We ran ωB97M-V//PBE0-D3(BJ) on the gas-phase reaction [ZnMe(OiPr)]2 → 2 ZnMe(OiPr) (remark: not checked against measurements) and found that its reaction enthalpy for dissociation at 298 K is 156.1 kJ/mol, its reaction Gibbs free energy at 298 K and 1 bar is 101 kJ/mol, its reaction Gibbs free energy at 500 K and 1 bar is 61 kJ/mol and its reaction Gibbs free energy at 700 K and 1 bar is 21 kJ/mol.
We ran HSE06 ΔSCF on r²SCAN+rVV10 geometries on a surface O atom (bonded to 2 Hf, and to Hf of the adsorbate; 0.7 Å below the adsorbate-free surface's top heavy atom) beside the adsorbed product of the step O-H* + O-Hf(NEtMe)3* → (O)2Hf(NEtMe)2* + HNEtMe (earlier: Hf(NEtMe)4 binds at O-H and loses NEtMe as HNEtMe) on hydroxylated monoclinic HfO2(-111), with 2.3 terminal OH and 2.3 bridging OH per nm² (coverage 0.76 per nm²) (remark: its lab check passed, but had no case like this; the product may have lower forms) and found that its O 1s core ionization energy (relative to the vacuum level of the surface with no adsorbate, calibrated using one experimental peak) is 535.11 eV and its ΔBE(O 1s) vs. the substrate peak is -0.09 eV.
When Mo(110) with adsorbed Al(CH3)3 is calculated with rev-vdW-DF2 (remark: some starts fell apart, so it may be short-lived), the minimum adsorbate–surface Al–Mo distance is 2.69 Å, the minimum adsorbate–surface C–Mo distance is 2.58 Å and the longest intra-adsorbate Al-C bond length is 2.02 Å.
We ran r²SCAN-D4/SMD//B3LYP-D4 on hydrolytic cleavage of the silicon–oxygen bond of the SiO2 model compound Si(OH)2F-OSiH3 by H3O⁺ in aqueous acid (2 additional explicit water molecules, 1 M etchant, associative mechanism) (remark: this method missed its lab check; probably too high, as the hydronium must stay beside the bond) and found that its effective activation Gibbs energy at 25 °C (maximum rise above the lowest preceding minimum, reactants included) is 77.5 kJ/mol and its base-10 logarithm of the per-bond Eyring rate in s⁻¹ at 25 °C and an etchant concentration of 1 mol L⁻¹ is -0.8.